First-principles data

| Formula | Case | Theory | Remark | Result |
|---|---|---|---|---|
| organosilicate glass (SiCOH) with one methyl group to three Si (modelled as Si30C10O55H30) | reaction Si-O + H2S → Si-SH + H-O of one molecule with one Si-O bond, at one 1.62 Å bond picked as typical, with the attacked Si bonded to 4 O, and the leaving O to 2 Si at an angle of 136° to the bond | rev-vdW-DF2 on r2SCAN+rVV10 geometries | barely checked against measurements; the glass is a bond-switching model; probably about 0.2 eV too low, to judge by coupled cluster on molecules; the highest of 2 saddles | barrier height ΔE‡ relative to the infinitely separated molecule and glass 1.70 eV; reaction barrier measured from the molecule's most stable state beside the bond 2.10 eV |
| amorphous SrTiO3 | reaction Sr-O + NH3 → Sr-NH2 + H-O of one molecule with one Sr-O bond, at one 2.41 Å bond picked for a low transition state, with the attacked Sr bonded to 7 O, and the leaving O to 2 Ti and 1 Sr at angles of 106° and 159° to the bond | PBE0-D3(BJ) on r2SCAN+rVV10 geometries | barely checked against measurements; a learned potential made the glass; other bonds change too; probably about 0.2 eV too low, to judge by coupled cluster on molecules; the search is unsure in glasses with a metal; the attacked bond doesn't fully break | barrier height ΔE‡ relative to the infinitely separated molecule and glass 0.37 eV |
| NH2/NH-terminated a-Si3N4 (4.3 NH2 nm⁻², 4.3 NH nm⁻²) | etch step (*N)3SiF + HF(g) + HF(g) → (*N)2SiF2 + *NH + HF(g) (HF breaking the Si-N back bond, with a second HF as the proton's relay), cleavage of the 1.74 Å bond of the Si initially coordinated by F at 1.61 Å and N at 1.74, 1.74 and 1.75 Å, cell area 1.16 nm² | rev-vdW-DF2//r2SCAN+rVV10 | r2SCAN+rVV10 missed its lab check on barriers; a barrierless path may exist; a higher saddle may lie on the way; a lower path may exist; its edge-sharing tetrahedra may be unusually reactive; one patch of a glass that a learned potential made; one site of one small amorphous model; the surface is metastable, as it has a lower form | transition-state energy relative to the separated reactants 0.44 eV; reverse barrier height measured from the adsorbed product state 1.86 eV |
| La2Si2O7 with an amorphous structure | reaction Si-O + H2 → Si-H + H-O of one molecule with one Si-O bond, attack at Si with 4 O nearest neighbors, breaking a typical 1.61 Å bond to O, which has 1 Si and 2 La neighbors and bond angles of 95° and 139° with that bond | r2SCAN+rVV10 | barely checked against measurements; a learned potential made the glass; other bonds change too; probably about 0.2 eV too low, to judge by coupled cluster on molecules; the search is unsure in glasses with a metal; the attacked bond doesn't fully break | barrier height ΔE‡ relative to the infinitely separated molecule and glass 2.56 eV |
| Al2SiO5 with an amorphous structure | reaction Al-O + HBr → Al-Br + H-O of one molecule with one Al-O bond, single site chosen for a low-energy TS and product: bond length 1.92 Å, Al under attack bound to 5 O, departing O bound to 3 Al with angles of 124° and 127° to that bond | PBE0-D3(BJ) on r2SCAN+rVV10 geometries | barely checked against measurements; a learned potential made the glass; probably about 0.2 eV too low, to judge by coupled cluster on molecules; the search is unsure in glasses with a metal | barrier height ΔE‡ relative to the infinitely separated molecule and glass -0.23 eV; reaction barrier measured from the molecule's most stable state beside the bond 0.40 eV |
| ZnSnO3 with an amorphous structure | reaction Zn-O + H2O → Zn-OH + H-O of one molecule with one Zn-O bond, for one 1.99 Å bond chosen as representative, with 4 O around the Zn under attack and 4 Zn around the leaving O, at 90°, 109° and 113° to the bond | rev-vdW-DF2 on r2SCAN+rVV10 geometries | barely checked against measurements; a learned potential made the glass; other bonds change too; probably about 0.2 eV too low, to judge by coupled cluster on molecules; the search is unsure in glasses with a metal; the energy may include a settling of the glass | barrier height ΔE‡ relative to the infinitely separated molecule and glass 2.02 eV |
| hydroxylated monoclinic HfO2(-111), with 2.3 terminal OH, 2.3 bridging OH and 2.3 H2O per nm² | reaction O-H* + GaMe3 → O-GaMe2* + CH4 (first ligand exchange), 1.31 nm² cell | HSE06-D3(BJ)//r2SCAN+rVV10 | r2SCAN+rVV10 missed its lab check on barriers | transition-state energy relative to the separated reactants -0.38 eV; activation energy of the reverse reaction starting from the adsorbed products 2.01 eV |
| Si40C44H60 model of a-SiC:H at 42 at% H | reaction Si-C + HBr → Si-Br + H-C of one molecule with one Si-C bond, averaged over 3 representative bonds | rev-vdW-DF2 on r2SCAN+rVV10 geometries | barely checked against measurements; the glass is a bond-switching model; probably about 0.2 eV too low, to judge by coupled cluster on molecules; many such bonds gave no path; at some sites a higher saddle may lie on the way | barrier height ΔE‡ relative to the infinitely separated molecule and glass 2.44 eV; reaction barrier measured from the molecule's most stable state beside the bond 0.97 eV |
| TiSi2O6 with an amorphous structure | reaction Ti-O + NH3 → Ti-NH2 + H-O of one molecule with one Ti-O bond, cleavage of one 1.82 Å bond chosen for a low-lying transition state, between an attacked Ti bonded to 6 O and a leaving O bonded to 1 Si and 1 Ti with a bond angle of 140° | r2SCAN+rVV10 | barely checked against measurements; a learned potential made the glass; other bonds change too; probably about 0.2 eV too low, to judge by coupled cluster on molecules; the search is unsure in glasses with a metal; the attacked bond doesn't fully break | barrier height ΔE‡ relative to the infinitely separated molecule and glass 0.13 eV |
| amorphous CaMgSi2O6 | reaction Mg-O + NH3 → Mg-NH2 + H-O of one molecule with one Mg-O bond, at one 2.19 Å bond picked as typical, with the attacked Mg bonded to 6 O, and the leaving O to 1 Si, 2 Mg and 1 Ca at angles of 93°, 113° and 138° to the bond | rev-vdW-DF2 on r2SCAN+rVV10 geometries | barely checked against measurements; a learned potential made the glass; other bonds change too; probably about 0.2 eV too low, to judge by coupled cluster on molecules; the search is unsure in glasses with a metal | barrier height ΔE‡ relative to the infinitely separated molecule and glass 1.78 eV |
| hydrogenated amorphous silicon, with 10% H (modelled as H12Si108) | reaction Si-H + NH3 → Si-NH2 + H2 of one molecule with one Si-H bond, at one 1.5 Å bond picked as typical, with the attacked Si bonded to H at 1.50, Si at 2.35, Si at 2.36 and Si at 2.36 Å, and the leaving H to 1 Si | PBE0-D3(BJ) on r2SCAN+rVV10 geometries | barely checked against measurements; a learned potential made the glass; some cells of the glass have a lower form; probably about 0.2 eV too low, to judge by coupled cluster on molecules; the highest of 2 saddles | barrier height ΔE‡ relative to the infinitely separated molecule and glass 1.38 eV |
| Zn2SiO4 with an amorphous structure | reaction Si-O + H2 → Si-H + H-O of one molecule with one Si-O bond, attack at Si with 4 O nearest neighbors, breaking a typical 1.6 Å bond to O, which has 1 Si and 2 Zn neighbors and bond angles of 96° and 149° with that bond | PBE0-D3(BJ) on r2SCAN+rVV10 geometries | barely checked against measurements; a learned potential made the glass; other bonds change too; probably about 0.2 eV too low, to judge by coupled cluster on molecules; the search is unsure in glasses with a metal; reducing the cations instead may be far more favourable; the attacked bond doesn't fully break | barrier height ΔE‡ relative to the infinitely separated molecule and glass 1.69 eV; reaction barrier measured from the molecule's most stable state beside the bond 1.61 eV |
| amorphous organosilicate dielectric (SiCOH) containing one -CH3 group per silicon atom (simulated as Si22C22O33H66) | reaction Si-CH3 + H2S → Si-SH + CH4 of one molecule with one Si-CH3 bond, one bond chosen as representative, 1.85 Å long, coordination 3 O + 1 C at the attacked Si and 3 H + 1 Si at the leaving C, angles to the bond at that C 110°, 111°, 112° | r2SCAN on r2SCAN+rVV10 geometries | barely checked against measurements; the glass is a bond-switching model; probably about 0.2 eV too low, to judge by coupled cluster on molecules | barrier height ΔE‡ relative to the infinitely separated molecule and glass 2.54 eV; reaction barrier measured from the molecule's most stable state beside the bond 2.68 eV |
| GeS2 with an amorphous structure | reaction S-S + NH3 → S-NH2 + H-S of one molecule with one S-S bond, at one 2.06 Å bond picked as typical, with the attacked S bonded to 2 S, and the leaving S to 1 S and 1 Ge at an angle of 96° to the bond | PBE0-D3(BJ) on r2SCAN+rVV10 geometries | barely checked against measurements; a learned potential made the glass; probably about 0.2 eV too low, to judge by coupled cluster on molecules | barrier height ΔE‡ relative to the infinitely separated molecule and glass 1.25 eV; reaction barrier measured from the molecule's most stable state beside the bond 1.66 eV |
| OH-terminated α-cristobalite SiO2(101) with 4.9 OH nm⁻² as single silanols | reaction O-InMe2* + H → O-InMe* + CH4 (ligand's removal by a hydrogen atom; following O-H* + InMe3 → O-InMe2* + CH4; the grafted In is bonded to one O and one OH of the surface), slab area 1.63 nm² per cell | rev-vdW-DF2//r2SCAN+rVV10 | not checked against measurements; a lower path may exist | transition-state energy relative to the separated reactants -0.28 eV; Ea,rev (from adsorbed products) 1.87 eV; maximum rise in energy from any state to a later one on the full reaction and desorption profile 0.16 eV |
| H-containing amorphous SiOCN (11 at.% H, simulated as Si40O40N18C10H14) | reaction Si-O + CH3OH → Si-OCH3 + H-O of one molecule with one Si-O bond, at one 1.68 Å bond picked for a low product, with the attacked Si bonded to 2 O, 1 N and 1 C, and the leaving O to 2 Si at an angle of 153° to the bond | r2SCAN+rVV10 | barely checked against measurements; the glass is a bond-switching model; probably about 0.2 eV too low, to judge by coupled cluster on molecules | barrier height ΔE‡ relative to the infinitely separated molecule and glass 0.69 eV; reaction barrier measured from the molecule's most stable state beside the bond 1.45 eV |
| amorphous In2O3 | reaction In-O + NH3 → In-NH2 + H-O of one molecule with one In-O bond, lowest found in a search over such bonds | rev-vdW-DF2 on r2SCAN+rVV10 geometries | barely checked against measurements; a learned potential made the glass; probably about 0.2 eV too low, to judge by coupled cluster on molecules; the search is unsure in glasses with a metal | barrier height ΔE‡ relative to the infinitely separated molecule and glass 1.11 eV |
| LaAlO3 with an amorphous structure | reaction La-O + H2 → La-H + H-O of one molecule with one La-O bond, single site chosen for a low-energy product: bond length 2.22 Å, La under attack bound to 6 O, departing O bound to 3 La with angles of 118° and 127° to that bond | r2SCAN+rVV10 | barely checked against measurements; a learned potential made the glass; probably about 0.2 eV too low, to judge by coupled cluster on molecules; the search is unsure in glasses with a metal; the attacked bond doesn't fully break | barrier height ΔE‡ relative to the infinitely separated molecule and glass 0.54 eV; reaction barrier measured from the molecule's most stable state beside the bond 0.48 eV |
| Al3O3N with an amorphous structure | reaction Al-N + NH3 → Al-NH2 + H-N of one molecule with one Al-N bond, averaged over 2 representative bonds | r2SCAN+rVV10 | barely checked against measurements; a learned potential made the glass; probably about 0.2 eV too low, to judge by coupled cluster on molecules; the search is unsure in glasses with a metal; the molecule may have easier ways to react; at some sites the attacked bond doesn't fully break; at some sites it includes a lasting rearrangement of the glass | barrier height ΔE‡ relative to the infinitely separated molecule and glass 3.39 eV |
| amorphous SiCN:H with a hydrogen content of 21 at.% (simulation cell Si46N32C26H28) | reaction Si-N + H2 → Si-H + H-N of one molecule with one Si-N bond, one representative scissile bond of 1.74 Å making angles of 90° and 129° at N, first shells: 2 N and 2 C around the attacked Si, 3 Si around the leaving N | r2SCAN+rVV10 | barely checked against measurements; the glass is a bond-switching model; other bonds change too; this glass's gap and easiest reactions may be those of defects; probably about 0.2 eV too low, to judge by coupled cluster on molecules; the highest of 2 saddles; the attacked bond doesn't fully break | barrier height ΔE‡ relative to the infinitely separated molecule and glass 2.42 eV; reaction barrier measured from the molecule's most stable state beside the bond 0.87 eV |
| SiOₓ glass (x = 1.5, simulated as Si44O66) | reaction Si-Si + HCl → Si-Cl + H-Si of one molecule with one Si-Si bond, one bond selected for low TS energy, r = 2.3 Å, CN(attacked Si) = 2 O + 2 Si, CN(leaving Si) = 3 O + 1 Si, angles to the bond at the leaving atom 107°, 108° and 116° | r2SCAN+rVV10 | barely checked against measurements; the glass is a bond-switching model; other bonds change too; probably about 0.2 eV too low, to judge by coupled cluster on molecules | barrier height ΔE‡ relative to the infinitely separated molecule and glass 0.70 eV; reaction barrier measured from the molecule's most stable state beside the bond 1.13 eV |
| InGaZnO4 with an amorphous structure | reaction In-O + H2 → In-H + H-O of one molecule with one In-O bond, at a representative 2.26 Å In–O bond, with the attacked In coordinated by 6 O, and the leaving O by 2 Zn and 2 In at 90°, 99° and 132° to that bond | r2SCAN on r2SCAN+rVV10 geometries | barely checked against measurements; a learned potential made the glass; probably about 0.2 eV too low, to judge by coupled cluster on molecules; the search is unsure in glasses with a metal; reducing the cations instead may be far more favourable | barrier height ΔE‡ relative to the infinitely separated molecule and glass 1.72 eV; reaction barrier measured from the molecule's most stable state beside the bond 0.73 eV |
| hydroxylated hexagonal La2O3(0001), with 10.0 OH per nm² | reaction O-H* + TiCl4 → O-TiCl3* + HCl (first ligand exchange), 1.20 nm² cell | HSE06-D3(BJ)//r2SCAN+rVV10 | r2SCAN+rVV10 missed its lab check on barriers; the products lie above the transition state; the saddle covers only part of the step | transition-state energy relative to the separated reactants -3.14 eV |
| carbon-bridged OSG (SiCOH) with bridging CH2:O = 1:3 (model Si32C16O48H32) | reaction Si-C + H2S → Si-SH + H-C of one molecule with one Si-C bond, lowest of all such bonds tested | PBE0-D3(BJ) on r2SCAN+rVV10 geometries | barely checked against measurements; the glass is a bond-switching model; probably about 0.2 eV too low, to judge by coupled cluster on molecules | barrier height ΔE‡ relative to the infinitely separated molecule and glass 1.79 eV |
| As2Se3 with an amorphous structure | reaction As-As + H2 → As-H + H-As of one molecule with one As-As bond, averaged over 2 representative bonds | rev-vdW-DF2 on r2SCAN+rVV10 geometries | barely checked against measurements; a learned potential made the glass; probably about 0.2 eV too low, to judge by coupled cluster on molecules; many such bonds gave no path | barrier height ΔE‡ relative to the infinitely separated molecule and glass 1.71 eV; reaction barrier measured from the molecule's most stable state beside the bond 1.58 eV |
| Si4O5N2 with an amorphous structure | reaction Si-O + HCl → Si-Cl + H-O of one molecule with one Si-O bond, lowest of all such bonds tested | rev-vdW-DF2 on r2SCAN+rVV10 geometries | barely checked against measurements; a learned potential made the glass; probably about 0.2 eV too low, to judge by coupled cluster on molecules | barrier height ΔE‡ relative to the infinitely separated molecule and glass 0.09 eV |
| Si0.5Ge0.5(100)-(2×1) with its dimer atoms each bearing one Cl | etch step (*Ge)(*Si)GeCl2 + Cl(g) → (*Ge)GeCl3 + *Si• (Cl• breaking the Ge-Si back bond, from the Ge side; once the site has reacted with 1 Cl2), at a site where one Ge atom starts bonded to Cl at 2.18, Cl at 2.27, Si at 2.44, Ge at 2.53 Å, 1.22 nm² cell | r2SCAN+rVV10 | this method missed its lab check on barriers; includes the strain of a crowded layer; one random arrangement of the alloy; semilocal DFT tends to lower or remove radicals' barriers; the path was followed in a higher electronic state; the saddle may be that of another motion; without the halogen atom's spin-orbit coupling | transition-state energy relative to the separated reactants -0.12 eV |
| GeSe2 with an amorphous structure | reaction Ge-Se + HF → Ge-F + H-Se of one molecule with one Ge-Se bond, one representative site, d(Ge–Se) = 2.38 Å, ∠Ge–Se–Ge = 80°, attacked Ge bound to 4 Se, leaving Se to 2 Ge | rev-vdW-DF2 on r2SCAN+rVV10 geometries | barely checked against measurements; a learned potential made the glass; probably about 0.2 eV too low, to judge by coupled cluster on molecules | barrier height ΔE‡ relative to the infinitely separated molecule and glass 0.89 eV; reaction barrier measured from the molecule's most stable state beside the bond 1.22 eV |
| Ge(100)-(2×1), with one OH and one H on each dimer, and every OH on the same side of the row | etch step (*Ge)2(*GeH)Ge(OH) + HBr(g) → (*Ge)2(*GeH)GeBr + H2O(g) (HBr replacing OH), at the Ge that starts bonded to O at 1.80, Ge at 2.44, Ge at 2.45 and Ge at 2.52 Å, whose 1.80 Å bond breaks, 1.28 nm² cell | RPBE//r2SCAN+rVV10 | r2SCAN+rVV10 missed its lab check on barriers; a higher saddle may lie on the way; the saddle covers only a later part of the step | transition-state energy relative to the separated reactants -0.27 eV; largest forward energy span between any two states of the reaction profile, including desorption 0.10 eV |
| SiOₓ glass (x = 1.75, simulated as Si40O70) | reaction Si-O + H2 → Si-H + H-O of one molecule with one Si-O bond, one bond chosen for product stability, 1.63 Å long, coordination 4 O at the attacked Si and 2 Si at the leaving O, angle at that O 139° | r2SCAN+rVV10 | barely checked against measurements; the glass is a bond-switching model; probably about 0.2 eV too low, to judge by coupled cluster on molecules | barrier height ΔE‡ relative to the infinitely separated molecule and glass 2.28 eV; reaction barrier measured from the molecule's most stable state beside the bond 2.38 eV |
| Y2Si2O7 with an amorphous structure | reaction Y-O + NH3 → Y-NH2 + H-O of one molecule with one Y-O bond, at a representative 2.3 Å Y–O bond, with the attacked Y coordinated by 7 O, and the leaving O by 1 Si and 3 Y at 98°, 105° and 129° to that bond | r2SCAN+rVV10 | barely checked against measurements; a learned potential made the glass; other bonds change too; probably about 0.2 eV too low, to judge by coupled cluster on molecules; the search is unsure in glasses with a metal; the attacked bond doesn't fully break | barrier height ΔE‡ relative to the infinitely separated molecule and glass 2.34 eV; reaction barrier measured from the molecule's most stable state beside the bond 2.49 eV |
| Si(100)-(2×1), with one Cl on each dimer atom | etch step (*Si)2(*SiCl)SiCl + Cl(g) → (*Si)2SiCl2 + *SiCl• (Cl• breaking the Si-Si dimer bond; biaxially strained by -2%), 1.14 nm² cell | r2SCAN+rVV10 | this method missed its lab check on barriers; a barrierless path may exist; semilocal DFT tends to lower or remove radicals' barriers; the saddle may be that of another motion; without the halogen atom's spin-orbit coupling | transition-state energy relative to the separated reactants -0.25 eV |